First-principles data

rev-vdW-DF2 run on MoSTe (P-3m1) finished: cell volume per atom = 21.9 Å3/atom